We ran DFT (LDA) on hexagonal InTi6Ge (#187) and found that its DOS near EF (about ±0.2 eV) is 0.825 states/eV per atom. We ran DFT (LDA) on cubic Cu4AgLa (#216) and found that its DOS near EF (about ±0.2 eV) is 0.478 states/eV per atom. When HfZrNiSi3 (Amm2) (on the lattice of HfTiNiSi3) is calculated with vdW-DF3-opt2, the DOS near EF (about ±0.2 eV) is 0.554 states/eV per atom. We ran r²SCAN-L on MgLa2InN (P4/mmm) and found that its DOS near EF (about ±0.2 eV) is 0.312 states/eV per atom. We ran hybrid DFT (HSE06) on tetragonal Nb2V (#139) (in the unit cell of VW2) and found that its DOS near EF (about ±0.2 eV) is 1.179 states/eV per atom and its Fermi velocity averaged over the Fermi surface is 5.020 10⁵ m/s. We ran TM on orthorhombic ordered Hf0.2Zr0.8 (#71) ((010) in-plane biaxial strain of +2%) and found that its DOS near EF (about ±0.2 eV) is 0.905 states/eV per atom, its E_strain is 11.12 meV atom⁻¹ and its average in-plane normal stress (+ tensile, − compressive) is 3.890 GPa. We ran hybrid DFT (HSE06) on YNiAuZn (R3m) (+0.75% biaxial strain in the (0001) plane) and found that its DOS near EF (about ±0.2 eV) is 0.459 states/eV per atom, its Fermi velocity averaged over the Fermi surface is 6.603 10⁵ m/s, its E_strain is 1.027 meV atom⁻¹ and its average in-plane normal stress (+ tensile, − compressive) is 1.128 GPa. We ran DFT (r2SCAN) on tetragonal Cu2NbTaLa (#119) (in the unit cell of LaTaNbIr2) and found that its DOS near EF (about ±0.2 eV) is 1.287 states/eV per atom. When orthorhombic Mo2ZrTaP4 (#25) (in the unit cell of TaNbMo2P4) is calculated with hybrid DFT (HSE06), the DOS near EF (about ±0.2 eV) is 0.245 states/eV per atom. We ran DFT (LDA) on Ag3BiS4 (C2/m) (on the lattice of Ag3BiSe4) and found that its DOS near EF (about ±0.2 eV) is 0.371 states/eV per atom. When tetragonal SnCdPb2Te4 (#99) (-2.4% biaxial strain in (110), no Poisson relaxation) is calculated with hybrid DFT (HSE06), the DOS near EF (about ±0.2 eV) is 0.050 states/eV per atom, the E_strain is 15.18 meV atom⁻¹ and the average in-plane normal stress (+ tensile, − compressive) is -3.357 GPa. When CrB-type zirconium monosilicide is calculated with WC, the DOS near EF (about ±0.2 eV) is 0.289 states/eV per atom. When Zr3In (P63/mmc) is calculated with hybrid DFT (HSE06), the DOS near EF (about ±0.2 eV) is 0.591 states/eV per atom, the Hill-averaged shear modulus GH is 49.41 GPa, the polycrystalline Young's modulus (Hill) is 127.6 GPa, the elastic constant C11 is 162.4 GPa, the elastic constant C12 is 79.01 GPa and the elastic constant C13 is 58.22 GPa. When cubic AlMo2Ti (#216) is calculated with DFT (PBEsol), the DOS near EF (about ±0.2 eV) is 1.068 states/eV per atom, the Fermi velocity averaged over the Fermi surface is 2.481 10⁵ m/s, the Hill-averaged shear modulus GH is 46.84 GPa, the polycrystalline Young's modulus (Hill) is 130.2 GPa, the elastic constant C11 is 217.3 GPa and the elastic constant C12 is 185.0 GPa. When rhombohedral GaPdSrBa (#160) (under 4 GPa) is calculated with DFT (PBEsol), the DOS near EF (about ±0.2 eV) is 0.898 states/eV per atom and the Fermi velocity averaged over the Fermi surface is 3.168 10⁵ m/s. When RhPdO2 (R-3m) (-3% uniaxial strain along [11-20], other dimensions held) is calculated with revTPSS, the DOS near EF (about ±0.2 eV) is 0.141 states/eV per atom.